| Crystal | Symmetry | Method | Density [g/cm³] | Mean distance to the nearest neighbour [Å] | Lattice constant a [Å] | Lattice constant b [Å] | Lattice constant c [Å] | Β of the conventional cell [°] |
|---|---|---|---|---|---|---|---|---|
| HfNbSe4 | C2/m | PBE+D3(BJ) | 7.312 | 2.617 | 13.60 | 3.554 | 6.189 | 116.9 |